Computed values

α-aluminum oxide (No. 167), missing O atom (v_{O}), charge +1, spin 1/2, about C2 symmetry, nucleus: Al with 5 O at 1.79 to 1.96 Å, 2.94 Å from the atom with the most spin, mean of 2 alike | DD-PBE0 on HSE06 geometries (remark: the isotropic part lacks core polarization) | isotropic ²⁷Al hyperfine coupling a 28.7 MHz | axial ²⁷Al hyperfine coupling b (A∥ = a + 2b) 5.79 MHz